Computed values

gaseous PdS⁺, quartet, cation of: palladium monosulfide; PBE0-D3(BJ)//ωB97X-D3(BJ) (remark: the doublet is spin-contaminated, so the true gap may differ much); ΔE_elec (doublet − quartet): 0.25 eV
gas-phase reaction AlCl2(NEtMe) → AlCl(NEtMe) + Cl; a collision-limit estimate on ωB97M(2)//PBE0-D3(BJ) (remark: not checked against measurements); log₁₀ of the upper-bound high-pressure-limit rate coefficient in s⁻¹ at 200 °C: -37.9; log₁₀ of the upper-bound high-pressure-limit rate coefficient in s⁻¹ at 300 °C: -28.3; log₁₀ of the upper-bound high-pressure-limit rate coefficient in s⁻¹ at 400 °C: -21.6
amorphous sp² network of BN, reaction B-N + HF → B-F + H-N of one molecule with one B-N bond, in the product formed at one 1.46 Å bond chosen for its low-lying saddle point, between the attacked B (bonded to 3 N) and the leaving N (bonded to 3 B, at 95° and 139° to the bond); r²SCAN+rVV10 (remark: the glass is a bond-switching model; other bonds change too); q_Bader(attacked B): 2.36 e; Bader charge of the leaving nitrogen: -1.94 e; net Bader charge on the reacting molecule's F: -0.87 e; Bader charge of the transferred hydrogen: 0.44 e
gaseous WO(OH)⁺, triplet, cation of: hydroxooxotungsten; ωB97X-D3(BJ); ω_harm (mode 1 of 6, numbered by increasing wavenumber): 237 1/cm; ω_harm (mode 2 of 6, numbered by increasing wavenumber): 361 1/cm; ω_harm (mode 3 of 6, numbered by increasing wavenumber): 583 1/cm; ω_harm (mode 4 of 6, numbered by increasing wavenumber): 830 1/cm; ω_harm (mode 5 of 6, numbered by increasing wavenumber): 1136 1/cm; ω_harm (mode 6 of 6, numbered by increasing wavenumber): 3828 1/cm
cyclo-[CH2CH2CH2CH2CHCH] on Si-terminated Mo5Si3(110); optB88-vdW//rev-vdW-DF2 (remark: the same calculation in rev-vdW-DF2 missed its lab check); binding energy to the surface (negative if bound): -1.44 eV; formation energy (reference species: CH4(g), H2(g)): 3.77 eV
the aqueous conversion of [La(C2H6O7P2)(H2O)6]⁺ (square antiprismatic, singlet, ligand bound by 2 phosphoryl O, protonated at alcohol O and phosphoryl O ×2) to [La(C2H6O7P2)(H2O)6]⁺ (dodecahedral, singlet, ligand bound by 2 phosphoryl O, protonated at alcohol O and phosphoryl O ×2), ligand, in any protonation state: 1-hydroxyethane-1,1-diphosphonate; PBE0-D3(BJ)/SMD//B3LYP-D4 with no outer waters (remark: not checked against measurements); standard Gibbs free energy change at 25 °C: 0.1 kJ mol⁻¹
amorphous HfO2 with 6.7 OH groups/nm², C atom (bonded to 3 H and Al; C-Al 1.96 Å) of intact adsorbed AlMe2Cl, surface coverage 0.84 nm⁻²; r²SCAN+rVV10 (remark: one small patch, and a learned potential made the glass); shortest C-H bond distance: 1.09 angstrom; length of the longest carbon–hydrogen bond: 1.10 angstrom; Δz above the uppermost heavy atom of the adsorbate-free surface: -0.1 angstrom
clean Cu(111) surface, full inhibitor layer of phenylphosphonic acid (bound by PhPO3H2 → PC6H6O3* + ½ H2), lateral cell area 1.48 nm², 4.7 molecules per square nanometre; optB88-vdW//r²SCAN+rVV10 (remark: r2SCAN+rVV10 missed its lab check on layers' densities and losses); average ΔE of reaction per molecule: -1.66 eV; reaction energy for returning the most weakly bound molecule to the layer: -1.50 eV
isolated neutral Fe–Ge diatomic system, state: lowest found, energy reference: free atoms; scalar-relativistic r²SCAN (remark: not checked against measurements); E_int at R = 0.6 Å: 712.6 eV; E_int at R = 0.7 Å: 425.6 eV; E_int at R = 0.8 Å: 258.9 eV; E_int at R = 0.9 Å: 157.6 eV; E_int at R = 1 Å: 96.44 eV; E_int at R = 1.1 Å: 59.09 eV
the gas-phase dissociation SeH(SiH3) → SeH + SiH3; PBE0-D3(BJ)//ωB97X-D3(BJ) (remark: not checked against measurements); bond cleavage energy at 0 K: 3.18 eV
anatase TiO2 (I41/amd), Re on Ti's site; DD-RSH-CAM (remark: spin-orbit coupling matters here, and is left out; less sure for a partly filled d or f shell); E(+2/+3) - E_VBM: 2.63 eV; E_CBM - E(+2/+3): 2.03 eV; E(+1/+2) - E_VBM: 3.03 eV; E_CBM - E(+1/+2): 1.63 eV; E(0/+1) - E_VBM: 3.40 eV; E_CBM - E(0/+1): 1.26 eV
α-quartz silicon dioxide (No. 154), C_{i} center, total magnetic moment 0 μB for q = +2 and 1 μB for q = +1; DD-r²SCAN (remark: the same atoms are lower as another defect; one charge is never the lowest (negative U)); E(+1/+2) - E_VBM: 4.65 eV; E_CBM - E(+1/+2): 5.94 eV